Calculated properties

Pd₄WNb₃Si₄ (Pm, no. 6) by MACE-MPA-0 (machine-learned potential) -> modulus of rigidity (Hill average) 79.85 GPa, aggregate Young's modulus Y (VRH) 213.5 GPa, Voigt-Reuss-Hill Poisson ratio ν_VRH 0.337, polycrystalline longitudinal sound velocity 5.861 km s⁻¹, polycrystalline shear wave velocity 2.908 km s⁻¹, Debye temperature ΘD from the average sound velocity 397.0 K
ordered Ta₀.₂Nb₀.₈N (Cm, no. 8) by PET-MAD-S 1.6 (machine-learned potential) -> modulus of rigidity (Hill average) 203.6 GPa, aggregate Young's modulus Y (VRH) 486.4 GPa, Voigt-Reuss-Hill Poisson ratio ν_VRH 0.194, polycrystalline longitudinal sound velocity 7.524 km s⁻¹, polycrystalline shear wave velocity 4.634 km s⁻¹, Debye temperature ΘD from the average sound velocity 686.5 K